| formula | system | method | remark | ³¹P HFC Axx (principal value of smallest magnitude) [MHz] | median-magnitude eigenvalue of A(³¹P) [MHz] | largest-magnitude eigenvalue of A(³¹P) [MHz] |
|---|---|---|---|---|---|---|
| GaP | Au at the Ga position, charge -1, spin 1/2, about Cs symmetry, nucleus: P with 4 Ga at 2.35 to 2.37 Å, 3.84 Å from the atom with the most spin | DFT-HSE06 | the isotropic part lacks core polarization | 14.4 | 14.7 | 36.6 |